Calculated properties

1. Hf₅CuPb₃ (space group P6₃/mcm): r²SCAN middle principal plasma frequency normalised by the highest 0.43, total solar absorptance of a smooth, flat surface 48 %, visible light transmittance of a film 10 nm thick 24 %, Q_LSP (−ε′/ε″) at 300 nm 0.00, optical reflectance for 300 nm light 43 %, absolute reflectance anisotropy between polarizations at 300 nm 3 points